Computed values

An O dangling bond (backed by two Hf) with F in place of the O (charge 0; 1.4 Å into the amorphous HfO2 from the interface; nearest its centre are F at 0.0 Å, Hf at 2.1 Å and Hf at 2.1 Å) in a stack of amorphous HfO$_2$ on single-layer WSe$_2$ was studied in PBEsol on HSE06+D3(BJ) geometries (remark: atoms' shifts narrowly missed their lab check; one small model of the interface), where its initial-state O 1s binding-energy shift caused by the defect (one atom 3.0 Å from the defect's centre) equals 0.04 eV, its initial-state Se 3d binding-energy shift caused by the defect (one atom 3.1 Å from the defect's centre) equals -0.19 eV, its initial-state Hf 4f binding-energy shift caused by the defect (one atom 3.6 Å from the defect's centre) equals -0.08 eV, its initial-state O 1s binding-energy shift caused by the defect (one atom 3.9 Å from the defect's centre) equals -0.04 eV, its initial-state Se 3d binding-energy shift caused by the defect (one atom 4.0 Å from the defect's centre) equals -0.05 eV and its initial-state O 1s binding-energy shift caused by the defect (one atom 4.0 Å from the defect's centre, the lower in value of 2 sorts there) equals -0.06 eV.